Formula	Space group	Case	Method	Remark	Result
ordered Ta0.4375Nb0.5625	Pm-3m	neutral Ta monovacancy (site 3 of 3), 32-atom cell, Nb-rich growth conditions	DFT (PBEsol)	-	defect formation energy 2.5 eV
ordered In0.75Al0.25N	P3m1	-	HISS	-	calculated widest gap near the Fermi level 1.565 eV; calculated gap between filled and empty levels 1.565 eV
GaAlIn4As4Sb2	C2/m	-	DFT (PBEsol)	-	density 6.699 g/cm³; mean distance to the nearest neighbour 2.770 Å; lattice constant a 21.44 Å; lattice constant b 3.937 Å; lattice constant c 6.804 Å; β of the conventional cell 108.4 °
Pd3Pt3Rh	R-3	-	rev-vdW-DF2	-	density of states within about 0.4 eV of the Fermi level 1.618 states/eV per atom
Be2SeTe	I-42d	P substituting for Se, 1 in 16	HSE06 hybrid DFT	-	calculated widest gap near the Fermi level 2.800 eV; calculated gap between filled and empty levels 0.000 eV
FeNi(100) surface	P4/nmm	4.9 Å slab	r2SCAN meta-GGA	-	net moment 1.9 μB per atom
MoZr2O6	C2/m	-	MACE-MPA-0+D3(BJ) (machine-learned potential)	-	volume 12 Å³ per atom
YZn2Ga2	I4/mmm	-	HSEsol	doubtful: differences from other cells or methods may come from unequal k-meshes, smearings or other settings	density of states within about 0.4 eV of the Fermi level 0.196 states/eV per atom